Simulation summary

Task: estimate the r2SCAN meta-GGA result for an O atom (bonded to 1 In, 1 Ga and 2 Zn; 2.90 Å from the defect) at interstitial H (charge +1; as a hydroxyl; nearest metals Zn at 2.3 Å, Zn at 2.4 Å, Zn at 2.5 Å, In at 2.5 Å and In at 2.7 Å) in InGaZnO4 with an amorphous structure (remark: not checked against measurements; a learned potential made the glass; without the cell's charged background, about 0.2 eV higher per unit of positive charge; with the core hole its sign may differ).
Answer: initial-state O 1s core-level binding energy shift relative to the O average in the defect-free film 0.12 eV and defect-induced initial-state shift in the O 1s binding energy of the same atom 0.11 eV